Calculated properties

DD-r2SCANH gives CaRbSbI6 (#149) (+1.5% biaxial strain parallel to (0001), zero out-of-plane strain) a calculated lowest direct bandgap of 4.177 eV.